Q: What does PBEsol ΔSCF on r2SCAN+rVV10 geometries give for a surface Ru atom (bonded to 6 Al and 4 Ru, and to N of the adsorbate; 0.3 Å above the adsorbate-free surface's top heavy atom) beside intact adsorbed NO on bare RuAl(110) (coverage 1.00 per nm²) (remark: its lab check passed, but had no case like this; at best metastable, as a reacted form is lower)?
A: The core-level Ru 3d5/2 binding-energy shift (relative to the substrate's own line) is 1.15 eV.